Calculated properties

gaseous Nb(O)H3, name: trihydridooxoniobium; binary-encounter-Bethe (BEB) theory on G0W0 levels//ωB97X-D3(BJ) (remark: not checked against measurements); electron-impact ionization rate coefficient (Maxwellian electrons, kT = 2 eV): 1.4e-16 m³/s; electron-impact ionization rate coefficient (Maxwellian electrons, kT = 3 eV): 1.4e-15 m³/s; electron-impact ionization rate coefficient (Maxwellian electrons, kT = 5 eV): 1e-14 m³/s; electron-impact ionization rate coefficient (Maxwellian electrons, kT = 10 eV): 5.5e-14 m³/s
gaseous Ti(C5Me5)(OMe)3, name: trimethoxo(pentamethylcyclopentadienyl)titanium; binary-encounter-Bethe (BEB) theory on G0W0 levels//ωB97X-D3(BJ) (remark: not checked against measurements); electron-impact ionization rate coefficient (Maxwellian electrons, kT = 2 eV): 1.5e-15 m³/s; electron-impact ionization rate coefficient (Maxwellian electrons, kT = 3 eV): 1.1e-14 m³/s; electron-impact ionization rate coefficient (Maxwellian electrons, kT = 5 eV): 6.4e-14 m³/s; electron-impact ionization rate coefficient (Maxwellian electrons, kT = 10 eV): 3.2e-13 m³/s
gaseous MoCl4(OH), name: tetrachloro(hydroxo)molybdenum; binary-encounter-Bethe (BEB) theory on G0W0 levels//ωB97X-D3(BJ) (remark: not checked against measurements); electron-impact ionization rate coefficient (Maxwellian electrons, kT = 2 eV): 4e-16 m³/s; electron-impact ionization rate coefficient (Maxwellian electrons, kT = 3 eV): 3.8e-15 m³/s; electron-impact ionization rate coefficient (Maxwellian electrons, kT = 5 eV): 2.7e-14 m³/s; electron-impact ionization rate coefficient (Maxwellian electrons, kT = 10 eV): 1.4e-13 m³/s
gaseous AlH(AsH3), name: (arsine)hydridoaluminium; binary-encounter-Bethe (BEB) theory on G0W0 levels//ωB97X-D3(BJ) (remark: not checked against measurements); electron-impact ionization rate coefficient (Maxwellian electrons, kT = 2 eV): 1.3e-15 m³/s; electron-impact ionization rate coefficient (Maxwellian electrons, kT = 3 eV): 6.7e-15 m³/s; electron-impact ionization rate coefficient (Maxwellian electrons, kT = 5 eV): 2.9e-14 m³/s; electron-impact ionization rate coefficient (Maxwellian electrons, kT = 10 eV): 1.1e-13 m³/s
gaseous SbH2Et, name: ethyldihydridoantimony; binary-encounter-Bethe (BEB) theory on G0W0 levels//ωB97X-D3(BJ) (remark: not checked against measurements); electron-impact ionization rate coefficient (Maxwellian electrons, kT = 2 eV): 4.6e-16 m³/s; electron-impact ionization rate coefficient (Maxwellian electrons, kT = 3 eV): 3.4e-15 m³/s; electron-impact ionization rate coefficient (Maxwellian electrons, kT = 5 eV): 2e-14 m³/s; electron-impact ionization rate coefficient (Maxwellian electrons, kT = 10 eV): 9.5e-14 m³/s
gaseous CF2=C=CF2, name: tetrafluoroallene; binary-encounter-Bethe (BEB) theory on G0W0 levels//ωB97X-D3(BJ) (remark: not checked against measurements); electron-impact ionization rate coefficient (Maxwellian electrons, kT = 2 eV): 8.6e-17 m³/s; electron-impact ionization rate coefficient (Maxwellian electrons, kT = 3 eV): 8.4e-16 m³/s; electron-impact ionization rate coefficient (Maxwellian electrons, kT = 5 eV): 6.7e-15 m³/s; electron-impact ionization rate coefficient (Maxwellian electrons, kT = 10 eV): 4.4e-14 m³/s
gaseous TiCp2Cl, name: chlorobis(cyclopentadienyl)titanium; binary-encounter-Bethe (BEB) theory on G0W0 levels//ωB97X-D3(BJ) (remark: not checked against measurements); electron-impact ionization rate coefficient (Maxwellian electrons, kT = 2 eV): 1.4e-15 m³/s; electron-impact ionization rate coefficient (Maxwellian electrons, kT = 3 eV): 9.1e-15 m³/s; electron-impact ionization rate coefficient (Maxwellian electrons, kT = 5 eV): 5.1e-14 m³/s; electron-impact ionization rate coefficient (Maxwellian electrons, kT = 10 eV): 2.4e-13 m³/s
gaseous CoI(CO)3, name: tricarbonyliodocobalt; binary-encounter-Bethe (BEB) theory on Hartree-Fock orbitals with an ωB97M-V threshold (remark: not checked against measurements; its ionization threshold is unsure; a ground state's spin is unsure); electron-impact ionization rate coefficient (Maxwellian electrons, kT = 2 eV): 1.2e-15 m³/s; electron-impact ionization rate coefficient (Maxwellian electrons, kT = 3 eV): 6.7e-15 m³/s; electron-impact ionization rate coefficient (Maxwellian electrons, kT = 5 eV): 3.1e-14 m³/s; electron-impact ionization rate coefficient (Maxwellian electrons, kT = 10 eV): 1.3e-13 m³/s
gaseous Mo(PF3)2, name: bis(trifluorophosphine)molybdenum; binary-encounter-Bethe (BEB) theory on G0W0 levels//ωB97X-D3(BJ) (remark: not checked against measurements; a ground state's spin is unsure); electron-impact ionization rate coefficient (Maxwellian electrons, kT = 2 eV): 1.1e-15 m³/s; electron-impact ionization rate coefficient (Maxwellian electrons, kT = 3 eV): 6e-15 m³/s; electron-impact ionization rate coefficient (Maxwellian electrons, kT = 5 eV): 2.9e-14 m³/s; electron-impact ionization rate coefficient (Maxwellian electrons, kT = 10 eV): 1.3e-13 m³/s
gaseous NbPhF4, name: tetrafluoro(phenyl)niobium; binary-encounter-Bethe (BEB) theory on Hartree-Fock orbitals with an ωB97M-V threshold (remark: not checked against measurements); electron-impact ionization rate coefficient (Maxwellian electrons, kT = 2 eV): 3.1e-16 m³/s; electron-impact ionization rate coefficient (Maxwellian electrons, kT = 3 eV): 2.5e-15 m³/s; electron-impact ionization rate coefficient (Maxwellian electrons, kT = 5 eV): 1.7e-14 m³/s; electron-impact ionization rate coefficient (Maxwellian electrons, kT = 10 eV): 1e-13 m³/s
gaseous B(NH2), name: amidoboron; binary-encounter-Bethe (BEB) theory on G0W0 levels//ωB97X-D3(BJ) (remark: not checked against measurements); electron-impact ionization rate coefficient (Maxwellian electrons, kT = 2 eV): 2.5e-16 m³/s; electron-impact ionization rate coefficient (Maxwellian electrons, kT = 3 eV): 1.6e-15 m³/s; electron-impact ionization rate coefficient (Maxwellian electrons, kT = 5 eV): 8.7e-15 m³/s; electron-impact ionization rate coefficient (Maxwellian electrons, kT = 10 eV): 3.8e-14 m³/s
gaseous TiCl3(dmp), name: trichloro(3-dimethylaminopropyl)titanium; binary-encounter-Bethe (BEB) theory on G0W0 levels//ωB97X-D3(BJ) (remark: not checked against measurements); electron-impact ionization rate coefficient (Maxwellian electrons, kT = 2 eV): 6.7e-16 m³/s; electron-impact ionization rate coefficient (Maxwellian electrons, kT = 3 eV): 6e-15 m³/s; electron-impact ionization rate coefficient (Maxwellian electrons, kT = 5 eV): 4.1e-14 m³/s; electron-impact ionization rate coefficient (Maxwellian electrons, kT = 10 eV): 2.2e-13 m³/s
gaseous HNO3, name: nitric acid; binary-encounter-Bethe (BEB) theory on Hartree-Fock orbitals with an ωB97M-V threshold (remark: not checked against measurements); electron-impact ionization rate coefficient (Maxwellian electrons, kT = 2 eV): 2.7e-17 m³/s
gaseous Zn(NEt2)2, name: bis(diethylamido)zinc; binary-encounter-Bethe (BEB) theory on G0W0 levels//ωB97X-D3(BJ) (remark: not checked against measurements); electron-impact ionization rate coefficient (Maxwellian electrons, kT = 2 eV): 1.2e-15 m³/s; electron-impact ionization rate coefficient (Maxwellian electrons, kT = 3 eV): 7.6e-15 m³/s; electron-impact ionization rate coefficient (Maxwellian electrons, kT = 5 eV): 4.4e-14 m³/s; electron-impact ionization rate coefficient (Maxwellian electrons, kT = 10 eV): 2.2e-13 m³/s
gaseous SbCl2(NiPr2), name: dichloro(diisopropylamido)antimony; binary-encounter-Bethe (BEB) theory on Hartree-Fock orbitals with an ωB97M-V threshold (remark: not checked against measurements); electron-impact ionization rate coefficient (Maxwellian electrons, kT = 2 eV): 6.4e-16 m³/s; electron-impact ionization rate coefficient (Maxwellian electrons, kT = 3 eV): 5.1e-15 m³/s; electron-impact ionization rate coefficient (Maxwellian electrons, kT = 5 eV): 3.4e-14 m³/s; electron-impact ionization rate coefficient (Maxwellian electrons, kT = 10 eV): 1.9e-13 m³/s
gaseous GaMe(SH), name: methyl(sulfanyl)gallium; binary-encounter-Bethe (BEB) theory on G0W0 levels//ωB97X-D3(BJ) (remark: not checked against measurements); electron-impact ionization rate coefficient (Maxwellian electrons, kT = 2 eV): 6.2e-16 m³/s; electron-impact ionization rate coefficient (Maxwellian electrons, kT = 3 eV): 3.9e-15 m³/s; electron-impact ionization rate coefficient (Maxwellian electrons, kT = 5 eV): 2.1e-14 m³/s; electron-impact ionization rate coefficient (Maxwellian electrons, kT = 10 eV): 9.1e-14 m³/s
gaseous ZrMe(OMe), name: methoxo(methyl)zirconium; binary-encounter-Bethe (BEB) theory on Hartree-Fock orbitals with an ωB97M-V threshold (remark: not checked against measurements; a ground state's spin is unsure); electron-impact ionization rate coefficient (Maxwellian electrons, kT = 2 eV): 1.9e-15 m³/s; electron-impact ionization rate coefficient (Maxwellian electrons, kT = 3 eV): 8e-15 m³/s
gaseous HfCl3(NSi2H6), name: trichloro(disilylamido)hafnium; binary-encounter-Bethe (BEB) theory on G0W0 levels//ωB97X-D3(BJ) (remark: not checked against measurements); electron-impact ionization rate coefficient (Maxwellian electrons, kT = 2 eV): 4.2e-16 m³/s; electron-impact ionization rate coefficient (Maxwellian electrons, kT = 3 eV): 4.3e-15 m³/s; electron-impact ionization rate coefficient (Maxwellian electrons, kT = 5 eV): 3.2e-14 m³/s; electron-impact ionization rate coefficient (Maxwellian electrons, kT = 10 eV): 1.7e-13 m³/s
gaseous GeH2(tBu), name: (tert-butyl)dihydridogermanium; binary-encounter-Bethe (BEB) theory on G0W0 levels//ωB97X-D3(BJ) (remark: not checked against measurements); electron-impact ionization rate coefficient (Maxwellian electrons, kT = 2 eV): 6e-16 m³/s; electron-impact ionization rate coefficient (Maxwellian electrons, kT = 3 eV): 4.2e-15 m³/s; electron-impact ionization rate coefficient (Maxwellian electrons, kT = 5 eV): 2.5e-14 m³/s; electron-impact ionization rate coefficient (Maxwellian electrons, kT = 10 eV): 1.2e-13 m³/s
gaseous NbO(OMe)3, name: trimethoxooxoniobium; binary-encounter-Bethe (BEB) theory on G0W0 levels//ωB97X-D3(BJ) (remark: not checked against measurements); electron-impact ionization rate coefficient (Maxwellian electrons, kT = 2 eV): 3.5e-16 m³/s; electron-impact ionization rate coefficient (Maxwellian electrons, kT = 3 eV): 3.2e-15 m³/s; electron-impact ionization rate coefficient (Maxwellian electrons, kT = 5 eV): 2.3e-14 m³/s; electron-impact ionization rate coefficient (Maxwellian electrons, kT = 10 eV): 1.3e-13 m³/s
gaseous CH2OH, name: hydroxymethyl radical; binary-encounter-Bethe (BEB) theory on G0W0 levels//ωB97X-D3(BJ) (remark: not checked against measurements); electron-impact ionization rate coefficient (Maxwellian electrons, kT = 2 eV): 1.9e-16 m³/s; electron-impact ionization rate coefficient (Maxwellian electrons, kT = 3 eV): 1.1e-15 m³/s; electron-impact ionization rate coefficient (Maxwellian electrons, kT = 5 eV): 6.3e-15 m³/s; electron-impact ionization rate coefficient (Maxwellian electrons, kT = 10 eV): 3.2e-14 m³/s
gaseous MgCl(OMe), name: chloro(methoxo)magnesium; binary-encounter-Bethe (BEB) theory on G0W0 levels//ωB97X-D3(BJ) (remark: not checked against measurements); electron-impact ionization rate coefficient (Maxwellian electrons, kT = 2 eV): 2.8e-16 m³/s; electron-impact ionization rate coefficient (Maxwellian electrons, kT = 3 eV): 2.4e-15 m³/s; electron-impact ionization rate coefficient (Maxwellian electrons, kT = 5 eV): 1.6e-14 m³/s; electron-impact ionization rate coefficient (Maxwellian electrons, kT = 10 eV): 8.1e-14 m³/s
gaseous TiCl(OEt), name: chloro(ethoxo)titanium; binary-encounter-Bethe (BEB) theory on G0W0 levels//ωB97X-D3(BJ) (remark: not checked against measurements); electron-impact ionization rate coefficient (Maxwellian electrons, kT = 2 eV): 5.5e-16 m³/s; electron-impact ionization rate coefficient (Maxwellian electrons, kT = 3 eV): 3.8e-15 m³/s; electron-impact ionization rate coefficient (Maxwellian electrons, kT = 5 eV): 2.3e-14 m³/s; electron-impact ionization rate coefficient (Maxwellian electrons, kT = 10 eV): 1.1e-13 m³/s
gaseous GeH4, name: germane; binary-encounter-Bethe (BEB) theory on G0W0 levels//ωB97X-D3(BJ) (remark: not checked against measurements); electron-impact ionization rate coefficient (Maxwellian electrons, kT = 2 eV): 9.5e-17 m³/s; electron-impact ionization rate coefficient (Maxwellian electrons, kT = 3 eV): 1e-15 m³/s; electron-impact ionization rate coefficient (Maxwellian electrons, kT = 5 eV): 7.6e-15 m³/s; electron-impact ionization rate coefficient (Maxwellian electrons, kT = 10 eV): 4e-14 m³/s
gaseous TaClBr3, name: tribromochlorotantalum; binary-encounter-Bethe (BEB) theory on G0W0 levels//ωB97X-D3(BJ) (remark: not checked against measurements); electron-impact ionization rate coefficient (Maxwellian electrons, kT = 2 eV): 7.8e-16 m³/s; electron-impact ionization rate coefficient (Maxwellian electrons, kT = 3 eV): 5.8e-15 m³/s; electron-impact ionization rate coefficient (Maxwellian electrons, kT = 5 eV): 3.5e-14 m³/s; electron-impact ionization rate coefficient (Maxwellian electrons, kT = 10 eV): 1.7e-13 m³/s
gaseous AsH2(vinyl), name: vinylarsine; binary-encounter-Bethe (BEB) theory on G0W0 levels//ωB97X-D3(BJ) (remark: not checked against measurements); electron-impact ionization rate coefficient (Maxwellian electrons, kT = 2 eV): 3.4e-16 m³/s; electron-impact ionization rate coefficient (Maxwellian electrons, kT = 3 eV): 2.7e-15 m³/s; electron-impact ionization rate coefficient (Maxwellian electrons, kT = 5 eV): 1.6e-14 m³/s; electron-impact ionization rate coefficient (Maxwellian electrons, kT = 10 eV): 7.9e-14 m³/s
gaseous FeCp(CO)2, name: dicarbonyl(cyclopentadienyl)iron; binary-encounter-Bethe (BEB) theory on Hartree-Fock orbitals with an ωB97M-V threshold (remark: not checked against measurements); electron-impact ionization rate coefficient (Maxwellian electrons, kT = 2 eV): 6.8e-16 m³/s; electron-impact ionization rate coefficient (Maxwellian electrons, kT = 3 eV): 4.1e-15 m³/s
gaseous NbS2, name: niobium disulfide; binary-encounter-Bethe (BEB) theory on G0W0 levels//ωB97X-D3(BJ) (remark: not checked against measurements); electron-impact ionization rate coefficient (Maxwellian electrons, kT = 2 eV): 1.1e-15 m³/s; electron-impact ionization rate coefficient (Maxwellian electrons, kT = 3 eV): 6.9e-15 m³/s; electron-impact ionization rate coefficient (Maxwellian electrons, kT = 5 eV): 3.5e-14 m³/s; electron-impact ionization rate coefficient (Maxwellian electrons, kT = 10 eV): 1.4e-13 m³/s
gaseous In(OEt), name: ethoxoindium; binary-encounter-Bethe (BEB) theory on G0W0 levels//ωB97X-D3(BJ) (remark: not checked against measurements); electron-impact ionization rate coefficient (Maxwellian electrons, kT = 2 eV): 4.8e-16 m³/s; electron-impact ionization rate coefficient (Maxwellian electrons, kT = 3 eV): 3.3e-15 m³/s; electron-impact ionization rate coefficient (Maxwellian electrons, kT = 5 eV): 1.9e-14 m³/s; electron-impact ionization rate coefficient (Maxwellian electrons, kT = 10 eV): 8.9e-14 m³/s
gaseous PtCl3, name: platinum trichloride; binary-encounter-Bethe (BEB) theory on G0W0 levels//ωB97X-D3(BJ) (remark: not checked against measurements); electron-impact ionization rate coefficient (Maxwellian electrons, kT = 2 eV): 3.3e-16 m³/s; electron-impact ionization rate coefficient (Maxwellian electrons, kT = 3 eV): 3.1e-15 m³/s; electron-impact ionization rate coefficient (Maxwellian electrons, kT = 5 eV): 2.2e-14 m³/s; electron-impact ionization rate coefficient (Maxwellian electrons, kT = 10 eV): 1.1e-13 m³/s
gaseous PH(NHMe)2, name: bis(methylamino)phosphine; binary-encounter-Bethe (BEB) theory on G0W0 levels//ωB97X-D3(BJ) (remark: not checked against measurements); electron-impact ionization rate coefficient (Maxwellian electrons, kT = 2 eV): 5.8e-16 m³/s; electron-impact ionization rate coefficient (Maxwellian electrons, kT = 3 eV): 4e-15 m³/s; electron-impact ionization rate coefficient (Maxwellian electrons, kT = 5 eV): 2.3e-14 m³/s; electron-impact ionization rate coefficient (Maxwellian electrons, kT = 10 eV): 1.1e-13 m³/s
gaseous LaCl2(NEt2), name: dichloro(diethylamido)lanthanum; binary-encounter-Bethe (BEB) theory on G0W0 levels//ωB97X-D3(BJ) (remark: not checked against measurements); electron-impact ionization rate coefficient (Maxwellian electrons, kT = 2 eV): 8.5e-16 m³/s; electron-impact ionization rate coefficient (Maxwellian electrons, kT = 3 eV): 6.6e-15 m³/s; electron-impact ionization rate coefficient (Maxwellian electrons, kT = 5 eV): 4.1e-14 m³/s; electron-impact ionization rate coefficient (Maxwellian electrons, kT = 10 eV): 2e-13 m³/s